Ru(CH3NC(CH3)NCH2)(Me-amd) adsorbed on Ru(10-11), Me-amd: N,N'-dimethylacetamidinate
functional: rev-vdW-DF2
net atoms-in-molecules (AIM) charge of the adsorbate: -0.91 e
Δφ on adsorption at 1.59 nm² per adsorbate: -1.28 eV
top harmonic vibrational frequency of the adsorbed species: 3039 cm-1

Mo(cyclo[C(CHCH3)CHCHCHCHCH])(PhEt) adsorbed on Mo(111), PhEt: ethylbenzene
functional: rev-vdW-DF2
net atoms-in-molecules (AIM) charge of the adsorbate: -1.97 e
Δφ on adsorption at 1.55 nm² per adsorbate: -0.79 eV
top harmonic vibrational frequency of the adsorbed species: 3091 cm-1